Computed values

We ran WC on MgZn2O3 (P-3m1) (-0.8% biaxial strain in the (0001) plane) and found that its strain energy E<sub>s</sub> is 1.169 meV atom⁻¹ and its average in-plane normal stress (+ tensile, − compressive) is -2.676 GPa.

When orthorhombic Hf<sub>2</sub>Al (Cmcm, orthorhombic) is calculated with r²SCAN, the volume per atom is 20 Å^3/atom.

When cubic V<sub>3</sub>Zn (Pm-3m, cubic) (lattice fixed to that of V<sub>3</sub>Ag) is calculated with GGA-PBEsol, the mean density of states in a window of roughly ±0.2 eV centred on E<sub>F</sub> is 1.455 states/eV per atom, the mean carrier speed at the Fermi energy is 2.349 10⁵ m/s, the near-E<sub>F</sub> spin polarization is -5.10 % and the highest spin magnetic moment among all atomic sites is 0.267 Bohr magnetons.

When MoZn (I4/mmm) is calculated with PET-OMAD-S (machine-learned potential), the volume per atom is 15 Å^3/atom.